[PBEsol+SOC] cubic UNi2Sn: computed electronic band gap = 0.00 eV
[rSCAN] Ca2ScAg3 (No. 123): density of states within about 0.4 eV of the Fermi energy = 0.699 states/eV per atom
[DFT (PBEsol)] In2PBi (No. 122), neutral vacant Bi site (VBi), 32-atom cell, from the pure elements (remark: doubtful): defect formation enthalpy ΔHf = 2.00 eV
[r2SCAN meta-GGA] Zr3TiAs4 (No. 156), neutral vacant Zr site (VZr) (site 2 of 3), 32-atom cell: mean outward NN displacement Δr around the defect = -0.062 Å, largest atomic shift in the host crystal = 0.109 Å
[r2SCAN meta-GGA] MnPtCu2(100) slab (No. 139), 5.5 Å film: surface energy = 1.86 J/m²
[r2SCAN meta-GGA] FeCo4Pt5(110) slab (No. 47), 8.6 Å film: mean NN distance = 2.584 Å, film thickness (nucleus to nucleus) = 6.584 Å, min. internuclear distance = 2.528 Å
[DFT (PBEsol)] Pd2AgSn (No. 12): computed electronic band gap = 0.00 eV
[DFT-LDA] anti-rutile Ti2N(001) slab, 7.5 Å film: density of states within about 0.2 eV of the Fermi energy = 1.060 states/eV per atom
[r²SCAN+D3(BJ)-ATM] Ca2Ge3O8 (C2/m): atomic volume = 11.6 Å³ per atom
[DFT (PBEsol)] ScIrCoIn(110) slab (No. 216), 4.4 Å film (remark: doubtful): density of states within about 0.2 eV of the Fermi energy = 1.097 states/eV per atom
[HISS] AgCu2, (11-20) surface slab, about 8 Å thick ({211} on the underlying cubic axes), with Rh for the outermost Ag: computed electronic band gap = 0.00 eV
[HISS] Zr2Ti3NbN6 (Pmm2), neutral Ti vacancy (site 1 of 3), 48-atom cell: density of states within about 0.4 eV of the Fermi energy = 0.289 states/eV per atom
[HSE06 hybrid DFT] Mo3Cr (No. 123), substitutional Nb on the Mo site (NbMo) (14-fold site), 1 in 24: ΔE_sub = -0.38 eV
[PBEsol+SOC] Mg2LaPd (No. 63), substitutional Cd on the Mg site (CdMg), 1 in 12: density of states within about 0.4 eV of the Fermi energy = 0.572 states/eV per atom
[r2SCAN meta-GGA] InGa5P6 (R3), Cd substituting for In, 1 in 4 (remark: doubtful): ΔE_sub = 1.14 eV
[r2SCAN meta-GGA] Ba4MgZnBi4 (No. 23): atomic volume = 38.8 Å³ per atom
[r2SCAN meta-GGA] In3Al2Sb5 (Cm), neutral Sb vacancy (site 2 of 5), 30-atom cell, from the pure elements (remark: doubtful): defect formation enthalpy ΔHf = 2.59 eV
[HSE06 hybrid DFT] SrZn2InGa (No. 107), neutral vacant Zn site (VZn), 25-atom cell, from the pure elements (remark: doubtful: it includes the strain energy of another functional's geometry): defect formation enthalpy ΔHf = 0.95 eV
[EAM (force field)] Ni2CuAl5 (No. 160) (remark: doubtful: it relaxed to a cell whose proportions differ from the given one's by over 8%): elastic modulus C44 = 31.81 GPa, Poisson's ratio (Voigt–Reuss–Hill average) = 0.326, longitudinal wave velocity of the polycrystalline aggregate = 5.320 km/s, polycrystalline shear wave velocity = 2.702 km/s, elastic Debye temperature θD = 367.6 K
[vdW-DF2] Na4GaI5(110) slab (No. 12), 8.6 Å film (remark: doubtful: it includes the strain energy of another functional's geometry): surface energy = 0.32 J/m²
[MS2] Pb3SeTe2 (No. 71): computed max. energy gap near EF = 0.560 eV, computed E_LUMO − E_HOMO = 0.560 eV
[HSE06 hybrid DFT] GaNbO4(001) slab (No. 13), 9.9 Å film: computed Eg (direct) = 4.237 eV
[DFT-LDA] diamond cubic Si(311) slab, 16.4 Å film, hydrogen-capped: IP = 4.88 eV
[r2SCAN meta-GGA] PtSe2, substitutional Cl on the Se site (ClSe) in a sheet, 4.17% Cl: height difference Δz between the highest and lowest atoms = 2.739 Å, avg. dopant–NN distance (3 neighbors) = 2.588 Å, relative change in area per atom = -0.054 %